DFT results

DFT-HSE06 run on In6PSb3As2 [C2] (remark: doubtful: it includes the strain energy of another functional's geometry) finished: excess enthalpy over a mechanical mixture of C222 In6PAs5 and C222 In6PSb5 = 9.530 meV/atom